Simulation summary

Compound	System	Functional	Remark	s-projected atomic spin population (PAW sphere) [electrons]	p-orbital spin population in the atom's PAW sphere [electrons]	d contribution to the atomic spin moment inside the PAW sphere [electrons]
amorphous InGaZnO4 of low density (5.53 g/cm³)	In atom (neighbours O at 2.05, 2.06, 2.10 and 2.11 Å; H at 2.43 Å; nearest metal Zn at 3.18 Å; 2.43 Å from the defect) at interstitial H (charge 0; as H on metal; nearest metals Zn at 1.7 Å, In at 2.4 Å, Zn at 2.7 Å, Zn at 3.0 Å and Zn at 3.8 Å)	DFT (r2SCAN)	a learned potential made the glass; the structure isn't a minimum in HSE06; this form is never the stable one in HSE06	-0.004	-0.006	0.000